{"compound": "thiophene adsorbed on bare Cu(111)", "system": "adsorbed without dissociation, 1.14/nm²", "method": "r2SCAN+rVV10", "net Bader charge of the adsorbate [e]": 0.04, "adsorbate-induced work-function shift, Δφ [eV]": -1.04}
{"compound": "(2×1) oxygen-covered Mo(110) surface (½ ML in threefold sites)", "system": "aniline adsorbed, lateral cell area: 1.12 nm²", "method": "r2SCAN+rVV10", "remark": "not checked against measurements", "adsorption energy for molecular (undissociated) adsorption, negative if favourable [eV]": -1.38}
{"compound": "(101)-oriented alpha-cristobalite SiO₂ with a silanol number of 4.9 OH/nm2 (all single silanols)", "system": "reaction O-H* + TiF4 → O-TiF3* + HF (first ligand exchange), periodic cell with a 1.63 nm² cross section", "method": "r2SCAN+rVV10", "remark": "this method missed its lab check on barriers", "activation energy E_a measured from the adsorbed state [eV]": 0.76, "energy of the activated complex with the isolated reactants taken as zero [eV]": -0.33, "reverse activation energy relative to the adsorbed products [eV]": 0.54, "effective barrier with desorption included (largest climb from any state to a later one along the reaction path) [eV]": 1.02}
{"compound": "dicobalt hexacarbonyl tert-butylacetylene adsorbed on bare Rh(111)", "system": "coverage 1.01 per nm², intact", "method": "rev-vdW-DF2", "remark": "at best metastable, as a reacted form is lower in r2SCAN+rVV10", "closest bonding distance of adsorbate C to surface Rh [angstrom]": 1.94}
{"compound": "amorphous-phase InGaZnO₄", "system": "O atom (bonded to 2 Ga and 1 Zn; 2.49 Å from the defect) at an O vacancy holding two H (charge 0; as two H on metals; the missing O was bonded to 2 Ga and 1 Zn; nearest metals Ga at 1.9 Å, Zn at 2.1 Å, Ga at 2.5 Å, Ga at 3.1 Å and Zn at 3.4 Å)", "method": "r²SCAN", "remark": "such values missed their lab check; a learned potential made the glass", "¹⁷O quadrupolar coupling constant C_Q [MHz]": 5.24, "electric field gradient asymmetry parameter": 0.18}
{"compound": "SiHI3 adsorbed on Si-terminated MnP-type RhSi(011) (axes b < a < c)", "method": "rev-vdW-DF2", "remark": "this method missed its lab check; some starts fell apart, so it may be short-lived", "adsorption energy E_ads (negative = bound) [eV]": -0.88, "E_form (ref. HI(g), SiH₄(g), H₂(g)) [eV]": -2.89}
{"compound": "Si(111) capped by a monolayer of H, one on each topmost Si", "system": "etch step (*Si)3SiF + HF(g) + HF(g) → (*Si)2SiF2 + *SiH + HF(g) (HF breaking the Si-Si back bond, with a second HF as the proton's relay), lateral cell area of 1.15 nm²", "method": "ωB97M-V//r2SCAN+rVV10 with a CCSD(T) cluster correction", "remark": "not checked against measurements", "total co-adsorption energy of the two molecules in the initial state, negative for binding [eV]": -0.62, "reaction energy from the separated reactants to the separated products [eV]": -0.54, "energy of the adsorbed products relative to the separated reactants, before desorption [eV]": -0.76, "desorption energy of the product molecule [eV]": 0.22}
{"compound": "SiH₄ adsorbed on OH/H₂O-terminated AlN(0001), 3 OH and 1 H₂O per 4 top Al atoms", "system": "adsorbed without dissociation, 1.00/nm²", "method": "r2SCAN+rVV10", "remark": "the slab has an unscreened polarization field; the surface is metastable, as it has a lower form", "deformation energy of the surface [eV]": 0.01, "adsorbate strain energy (distortion/interaction analysis) [eV]": 0.00, "ΔE_int of the deformed adsorbate and slab [eV]": -0.23, "dispersion component of the adsorption energy from the nonlocal correlation functional [eV]": -0.12, "ΔZPVE upon adsorption [eV]": 0.04, "highest harmonic vibrational frequency of the adsorbate [cm-1]": 2247}
{"compound": "a Si dangling bond (backed by two N and one O) near the interface of Si2N2O on Si(001)", "system": "3.5 Å into the amorphous Si2N2O from interface 1", "method": "TASK", "remark": "one site in one model; one charge is only metastable; the same calculation in HSE06 missed its lab check", "energy of the +1/0 charge transition level above the valence-band maximum of silicon [eV]": -0.82, "energy of the 0/-1 charge transition level above the valence-band maximum of silicon [eV]": 1.37}
{"compound": "HF(ads) on Mo₃Si(110) with Si termination", "method": "detailed balance with unit sticking on rev-vdW-DF2", "remark": "this method missed its lab check on binding energies", "common logarithm of the desorption rate coefficient k_des in s⁻¹ at 200 °C": 11.7, "common logarithm of the desorption rate coefficient k_des in s⁻¹ at 300 °C": 12.1, "common logarithm of the desorption rate coefficient k_des in s⁻¹ at 400 °C": 12.3}
{"compound": "BBr⁺ + Cl + 2e⁻ channel in electron ionization of gaseous BClBr", "method": "PBE0-D3(BJ)//ωB97X-D3(BJ)", "remark": "not checked against measurements", "E_th (thermochemical, 0 K) [eV]": 13.31}
{"compound": "trigonal LiNbO₃", "system": "Si incorporated on the O sublattice (Si(O))", "method": "HSE", "shortest Si–O bond length, q = +6 [angstrom]": 1.78, "off-center displacement of Si (charge state +6) [angstrom]": 3.26, "shortest Si–O bond length, q = +4 [angstrom]": 1.79, "off-center displacement of Si (charge state +4) [angstrom]": 2.09, "shortest Si–O bond length, q = +2 [angstrom]": 1.67, "off-center displacement of Si (charge state +2) [angstrom]": 1.55}
{"compound": "gas-phase reaction Ba(OiPr)2 → BaH(OiPr) + Me2CO", "method": "ωB97M-V//PBE0-D3(BJ)", "remark": "not checked against measurements", "ΔrH(298 K) [kJ/mol]": 212.5, "Gibbs free energy of reaction at 298 K and 1 bar [kJ/mol]": 159, "Gibbs free energy of reaction at 500 K and 1 bar [kJ/mol]": 120, "Gibbs free energy of reaction at 700 K and 1 bar [kJ/mol]": 81}
{"compound": "monoclinic ZrO2", "space_group": "P21/c", "system": "F on O's site next to interstitial H, charge +1, spin 1/2, on the O site with 3 Zr at a mean 2.09 Å, about C1 symmetry, nucleus: Zr with 6 O at 2.11 to 2.21 Å and 1 F at 2.23 Å, with the most spin", "method": "DD-PBE0 on HSE06 geometries", "remark": "hardly checked against measurements for such a metal; this charge is never the stable one; much of the isotropic part may be the PAW potential's error; the isotropic part is numerically unsure by about 3 MHz; the orbital term is left out, and may be large; the isotropic part lacks core polarization", "isotropic hyperfine parameter a for zirconium-91 [MHz]": 73.5}
{"compound": "one Sn atom on free-standing monolayer h-BN with a divacancy", "method": "r2SCAN+rVV10", "remark": "not checked against measurements; leaving the opening costs more", "cross-layer diffusion barrier starting at the landing site [eV]": 1.27}
{"compound": "CH₂NH adsorbed on the Ru(10-11) surface", "method": "rev-vdW-DF2", "shortest interfacial C–Ru bond, adsorbate C to surface Ru [angstrom]": 2.14, "shortest interfacial H–Ru bond, adsorbate H to surface Ru [angstrom]": 1.89, "shortest interfacial N–Ru bond, adsorbate N to surface Ru [angstrom]": 2.08, "length of the longest C-H bond within the adsorbed species [angstrom]": 1.19, "C–N bond length in the adsorbate [angstrom]": 1.44, "N–H bond length in the adsorbate [angstrom]": 1.03}
{"compound": "TiSi", "space_group": "Pnma, no. 62", "system": "freestanding [001]-oriented nanowire, 0.48 nm in diameter,, 6 atoms per unit cell, composition Ti₃Si₃", "method": "RPBE on rescaled r2SCAN geometries", "remark": "this method missed its lab check on elements' work functions; partly reconstructed from the ideal cut", "work function [eV]": 3.64}
{"compound": "4H-SiC(0001), with one H on each top Si atom, after adsorbing 1.0 O per nm²", "system": "lateral cell area of 0.98 nm²", "method": "r2SCAN+rVV10", "remark": "from a provisional projection; on the hexagonally stacked one of this polytype's two terraces", "back-bond strength as mean ICOHP before modification, Si–C bonds that stay intact at surface Si bonding to 1 added O [eV]": -7.02, "average Si-C back-bond ICOHP after surface modification (unbroken bonds, surface Si with 1 added O) [eV]": -7.23}
{"compound": "beta-Si₃N₄", "system": "Si-on-N antisite paired with the N vacancy (Si(N)–V(N)), charge +1, spin 1/2, on the N site with 3 Si at a mean 1.73 Å and the N site with 3 Si at a mean 1.74 Å, about C1 symmetry, nucleus: Si with 4 N at 1.72 to 1.73 Å, 2.9 Å from the atom with the most spin", "method": "HSE", "remark": "the isotropic part lacks core polarization", "Fermi-contact hyperfine coupling a for silicon-29 [MHz]": -24.7, "b(²⁹Si) (A∥ = a + 2b) [MHz]": -2.14}
{"compound": "gaseous ZrCl4(NMe3)", "system": "name: tetrachloro(trimethylamine)zirconium", "method": "binary-encounter-Bethe (BEB) theory on Hartree-Fock orbitals with an ωB97M-V threshold", "remark": "not checked against measurements; Hartree-Fock's electronic state may differ from DFT's", "Maxwellian electron-impact ionization rate coefficient at T_e = 2 eV [m³/s]": 3.7e-16, "Maxwellian electron-impact ionization rate coefficient at T_e = 3 eV [m³/s]": 3.8e-15, "Maxwellian electron-impact ionization rate coefficient at T_e = 5 eV [m³/s]": 2.9e-14, "Maxwellian electron-impact ionization rate coefficient at T_e = 10 eV [m³/s]": 1.7e-13}
{"compound": "the gas-phase reaction CCl → C + Cl", "method": "ωB97M-V//PBE0-D3(BJ)", "bond dissociation enthalpy (BDE) at 298 K [kJ/mol]": 408.3, "Gibbs free energy of reaction at 298 K and 1 bar [kJ/mol]": 379, "Gibbs free energy of reaction at 500 K and 1 bar [kJ/mol]": 358, "Gibbs free energy of reaction at 700 K and 1 bar [kJ/mol]": 337}
{"compound": "*SiClI₂ → *SiClI + *I on the Co/Si-terminated CoSi(100) facet", "method": "harmonic transition-state theory on rev-vdW-DF2", "remark": "this method missed its lab check on barriers", "log10 k_fwd (s⁻¹) at 200 °C": 10.4, "log10 k_fwd (s⁻¹) at 300 °C": 10.8, "log10 k_fwd (s⁻¹) at 400 °C": 11.0, "log10 of the reverse rate coefficient in s⁻¹ per surface site at 300 °C, for unit coverages of the reacting species": 10.0}
{"compound": "wurtzite Ga₀.₇₅Sc₀.₂₅N doped with 12.5% In on the cation sites", "system": "zero pressure, one Ga₃₀Sc₁₂In₆N₄₈ SQS", "method": "r²SCAN", "remark": "the same calculation in HSE06 missed its lab check", "calculated energy band gap (counting any defect levels) [eV]": 2.4}
{"compound": "a free-standing (001) film of 5 cation layers cut from tetragonal (P42/nmc) Hf0.5Zr0.5O2", "system": "indexed on a 3.6 × 3.6 × 5.2 Å cell, Hf and Zr in alternate planes, bare", "method": "HSE06 on r2SCAN+rVV10 geometries", "remark": "not checked against measurements; the k-mesh can miss a band edge", "energy from the valence band maximum to the vacuum level (average of both surfaces) [eV]": 8.34, "mean electron affinity of the two faces [eV]": 3.16, "calculated energy band gap (counting any surface states) [eV]": 5.2}
{"compound": "N diffusion toward the bulk at the Ir(100) surface", "system": "nitrogen coverage 1.7 nm⁻², from the most favorable site on the surface to the most favorable one at most 2.15 Å beneath it", "method": "r2SCAN+rVV10 + harmonic transition-state theory on rescaled rev-vdW-DF2 geometries and vibrations", "remark": "the real surface reconstructs, unlike this one; rough, as the saddle is mainly a motion of other atoms", "log10 of the rate coefficient in 1/s at 200 °C": -14.9, "log10 of the rate coefficient in 1/s at 300 °C": -10.1, "log10 of the rate coefficient in 1/s at 400 °C": -6.7}
{"compound": "fluorinated α-Al2O3(0001), with 10.2 F per nm²", "system": "top Al atom (originally bonded to 3 F and 3 O) carrying 1 CO, in a rebuilt form of the surface, 1.37 nm² cell", "method": "r2SCAN+rVV10", "remark": "the starting site has a lower form; the surface has many rebuilt forms, and lower ones may exist", "Al Bader charge [e]": 2.60, "total Bader charge of the ligands [e]": 0.01, "outward relaxation of the Al atom [angstrom]": -0.11, "shortest aluminum–surface bond length [angstrom]": 1.76, "number of remaining Al–surface bonds": 5}
{"compound": "Hf₀.₅Zr₀.₅O₂ (polar orthorhombic, Pca2_1) co-doped with Al on 3.12% and Y on 3.12% of cation sites, with charge-compensating vacancies on 1.56% of the O sublattice", "system": "0 GPa, one Hf₁₅Zr₁₅AlYO₆₃ quasirandom supercell, lowest of the unconstrained ferroelectric switching paths found, 32 formula units", "method": "r2SCAN+rVV10", "remark": "not checked against measurements", "polarisation switching barrier [meV per formula unit]": 25.8}
{"compound": "isolated slab with 6 metal-atom layers built from bulk ferroelectric Pca21 HfO₂ in the (001) orientation", "system": "polar axis c, 1×2 cell, with 2 × (OH⁻ added on the positive face and H⁺ added on the negative face), doped with 1 La for Hf and 1 interstitial H per 52 Å² cell, dopants in the outermost cation layer at the polarization's negative face", "method": "one-shot HSE06 on r2SCAN+rVV10 orbitals and geometries", "remark": "not checked against measurements; sensitive to the arrangement of H; the k-mesh can miss a band edge", "ionization energy (IE) of the surface toward which the polarization points [eV]": 7.63, "IP (P⁻ surface) [eV]": 6.07, "electron affinity χ of the positively poled surface [eV]": 2.47, "EA of the negatively polarized surface [eV]": 0.91, "calculated energy band gap (counting any surface states) [eV]": 5.2}
{"compound": "amorphous oxide with a metal composition of In:Ga:Zn = 3:1:2", "system": "O atom (bonded to 3 In and 1 Zn at 2.14 to 2.21 Å), quenched structure 4, no defects", "method": "HSE06 on r2SCAN geometries", "remark": "such values missed their lab check; a learned potential made the glass", "¹⁷O quadrupolar coupling constant C_Q [MHz]": -2.92}
{"compound": "otherwise uncovered (110) surface of GaAs", "system": "reaction AsH3(g) + CH3* → AsH2* + CH4(g) (exchange with a surface group; the molecule's H atom bonds to the surface group's C atom, and the rest of the molecule stays on the surface) at a surface Ga atom, with an H-terminated As neighbour, 1.35 nm² supercell", "method": "transition-state theory on rev-vdW-DF2//r2SCAN+rVV10", "remark": "not checked against measurements; the barrier may be largely the molecule's release from another site", "log10 of the rate in s⁻¹ per unoccupied site for gas-phase reactant at 1 Torr crossing the barrier at 400 °C": -6.4, "log10 of the rate in s⁻¹ per unoccupied site for gas-phase reactant at 1 Torr crossing the barrier at 550 °C": -4.8, "log10 of the rate in s⁻¹ per unoccupied site for gas-phase reactant at 1 Torr crossing the barrier at 700 °C": -3.7, "log10 of the rate constant in s⁻¹ from the adsorbed state at 400 °C": 0.2, "log10 of the rate constant in s⁻¹ from the adsorbed state at 550 °C": 2.3, "log10 of the rate constant in s⁻¹ from the adsorbed state at 700 °C": 3.8}
{"compound": "amorphous ternary oxide containing indium and zinc in a mole ratio of 1 to 1", "system": "O atom (neighbours Zn at 1.89 Å (which has 4 O), Zn at 1.98 Å (4 O), In at 2.04 Å (6 O), In at 2.15 Å (6 O)), sample 4, generated by quenching, no defect introduced, smeared by 1 eV, energy axis anchored to the peak position measured for ZnO", "method": "LAK with a full core hole on r2SCAN geometries", "remark": "such values missed their lab check; a learned potential made the glass", "oxygen K-edge XAS onset (0.25 Mb cross-section threshold) [eV]": 532.29, "absorption-weighted mean photon energy ⟨E⟩ at the O K edge from 528 to 548 eV [eV]": 538.61, "O K-edge NEXAFS peak position (1st of 2) [eV]": 534.4, "E_peak (O K-edge XAS, 2nd of 2 peaks) [eV]": 537.1}
{"compound": "adsorbed O₃ on fluorinated monoclinic-phase HfO₂(001) with a bridging F density of 7.6 nm⁻²", "system": "adsorbed without dissociation, 0.95/nm²", "method": "r2SCAN+rVV10", "remark": "one of several forms of this termination; the surface is metastable, as it has a lower form", "closest bonding distance of adsorbate O to surface Hf [angstrom]": 2.40, "largest O-O bond length change, adsorbed minus free molecule [angstrom]": 0.023}